Na6AsBi (P-6m2), (11-20) slab, 13.1 Å thick / HSE06 / surface energy: 0.37 J/m²
Mg2Ir3Sb (P-3m1), (10-10) slab, 11.5 Å thick / r²SCAN+SOC (remark: doubtful: it includes the strain energy of another functional's geometry) / surface energy: 1.58 J/m²
Rh4NiSi2 (R-3m), (10-11) slab, 10.3 Å thick / r2SCAN (remark: doubtful: the reference from which the result counts may be unsound) / surface energy: 2.16 J/m²
TiRuRhZn (P4mm), (110) slab, 4.3 Å thick / PBEsol / surface energy: 2.25 J/m²
CdZn4Se2Te3 (Cm), (010) slab, 6.3 Å thick / HSE06 / surface energy: 0.31 J/m²
Sr4Mg3Zn2 (C2/m), (110) slab, 12.8 Å thick / HSE06 (remark: doubtful: it includes the strain energy of another functional's geometry) / surface energy: 0.62 J/m²
IrCo2Al (P4/mmm), (110) slab, 7.4 Å thick / MACE-MPA-0 (machine-learned potential) / surface energy: 2.17 J/m²
Zr2Co2Au (P4/mbm), (101) slab, 10.3 Å thick / LDA (remark: doubtful: it includes the strain energy of another functional's geometry) / surface energy: 2.15 J/m²